Computed values

compound, system, theory, remark, result
aqueous [NbOF3(OH)(H2O)]⁻, "octahedral, singlet", ωB97M-V/SMD//B3LYP-D4 with 12 explicit outer waters, -, total intrinsic atomic orbital (IAO) charge on the outer waters -0.12 e
amorphous HfO2 with 6.7 OH per nm², "dimethylbis(methylcyclopentadienyl)hafnium adsorbed on a full inhibitor layer of (dimethylamino)trimethylsilane (bound by SiMe3(NMe2) + H* → SiC3H9* + C2H7N; 2.5 per nm²), less one molecule per cell,, 1.19 nm² cell", r2SCAN+rVV10, not checked against measurements; one patch of a glass that a learned potential made, "molecular E_ads, negative for exothermic adsorption -1.06 eV"
Sr-doped polar orthorhombic Hf₀.₅Zr₀.₅O₂ (Pca2₁) with Sr on 3.12% of cation sites and charge-compensating vacancies on 1.56% of O sites, "(001) thin film under 0% biaxial strain, one quasirandom Zr₁₆Hf₁₅SrO₆₃ supercell", r2SCAN+rVV10, -, average effective coordination number of O 3.4; mean bond distance of O to its bonded neighbours 2.137 Å
reaction TiCpCl* → Ti(Cp)* + Cl* on Al-terminated Al3Ti(110), -, rev-vdW-DF2, this method puts whole depositions too far uphill, "energy change of the surface reaction, each species adsorbed on its own 0.14 eV"
elementary step CH₃NH₂* → CH₃* + NH₂* on CoSi₂(110) with mixed Co/Si termination, -, r2SCAN+rVV10//rev-vdW-DF2, the same calculation in rev-vdW-DF2 missed its lab check, transition-state energy relative to the adsorbed reactant 1.94 eV; apparent activation energy relative to the gas-phase reactant 0.60 eV
amorphous InGaZnO₄ (a-InGaZnO₄), "O atom (of a hydroxyl; neighbours Ga at 1.89 Å (which has 4 O), Ga at 1.92 Å (4 O); H at 1.003 Å; 1.0 Å from the defect) at interstitial H (charge -1; as a hydroxyl; nearest metals Ga at 2.3 Å, In at 2.4 Å, Ga at 2.4 Å, Ga at 2.6 Å and In at 3.0 Å)", HSE06 on r2SCAN geometries, "such values missed their lab check; a learned potential made the glass; metals trap two of the electrons, and in HSE06 such forms are almost never as stable as charge +1; includes a lasting rearrangement of the glass", ¹⁷O NMR quadrupolar coupling parameter C_Q 5.25 MHz; η (EFG) 0.62
CH₃C(CH₂)NH₂ on Co(0001), -, detailed balance with unit sticking on rev-vdW-DF2, this method missed its lab check on binding energies, log10 of the desorption rate constant in s⁻¹ at 200 °C 2.5; log10 of the desorption rate constant in s⁻¹ at 300 °C 5.3; log10 of the desorption rate constant in s⁻¹ at 400 °C 7.2
amorphous InGaZnO_x (In/Ga/Zn molar ratio 4/2/3), "O atom (bonded to 2 In and 1 Zn; 1.86 Å from the defect) at interstitial H (charge +1; as a hydroxyl; nearest metals Zn at 2.4 Å, Zn at 2.5 Å, Zn at 2.6 Å, In at 2.8 Å and In at 3.6 Å)", r2SCAN meta-GGA, such values missed their lab check; a learned potential made the glass; includes a lasting rearrangement of the glass, ¹⁷O NMR quadrupolar coupling parameter C_Q 4.16 MHz; η (EFG) 0.12